DFT-r2SCAN run on ThSF2 in Cmcm finished: enthalpy of formation = -3.63 eV atom⁻¹
r2SCAN run on SnSe:Na ([Na] = 10^20.42 cm⁻³, growth temperature 450 °C, anion share 1) (remark: in holes, at the solubility limit) finished: log10 of the doping limit in cm⁻³ = 20.29